Compound	Case	Method	Remark	Result
4H-CSi	complex of a N atom occupying a C lattice site and a Si-on-C antisite defect, 4H polytype, charge +1, on the C site with 4 Si at 1.89 Å and the C site with 4 Si at 1.88 to 1.90 Å	DFT (r2SCAN)	such values missed their lab check; the frozen core may make Si's shifts 10 to 20% too large	Si 2p initial-state CLS (binding-energy scale, perfect-crystal reference) of one atom at a distance of 1.3 Å from the defect centre 0.54 eV; Si 2p initial-state CLS (binding-energy scale, perfect-crystal reference) of one atom at a distance of 1.6 Å from the defect centre -2.40 eV; Si 2p ΔBE (initial state, defective minus perfect crystal, 2-atom average at 2.4 Å from the defect center) 1.11 eV; Si 2p ΔBE (initial state, defective minus perfect crystal, 2-atom average at 2.7 Å from the defect center) -0.22 eV; Si 2p initial-state CLS (binding-energy scale, perfect-crystal reference) of one atom at a distance of 3.3 Å from the defect centre 0.95 eV; Si 2p initial-state CLS (binding-energy scale, perfect-crystal reference) of one atom at a distance of 3.6 Å from the defect centre -0.25 eV
sinoite (N₂OSi₂)	complex of an Al atom occupying a Si lattice site and a P atom occupying a Si lattice site, charge 0	DFT (r2SCAN)	such values missed their lab check	Si 2p ΔBE (initial state, defective minus perfect crystal, 2-atom average at 3.3 Å from the defect center) 0.33 eV; Si 2p ΔBE (initial state, defective minus perfect crystal, 2-atom average at 3.4 Å from the defect center) -0.34 eV; Si 2p ΔBE (initial state, defective minus perfect crystal, 2-atom average at 3.9 Å from the defect center) 0.39 eV; Si 2p ΔBE (initial state, defective minus perfect crystal, 2-atom average at 4.0 Å from the defect center) -0.41 eV